Computed values

La3Nb2N5Se2 (I4/mmm), (110) surface, top layer a half layer of N, then La3Nb2NSe2
functional: r2SCAN
outward relaxation of surface N atoms relative to the slab center: -0.53 angstrom